{"formula": "C3In2N6", "sg": "C2/m, no. 12", "case": "uniaxially strained by -1.5% along [100]", "xc": "evGW0@PBEsol", "theoretical smallest valence-to-conduction band gap at the same k-point [eV]": 3.399}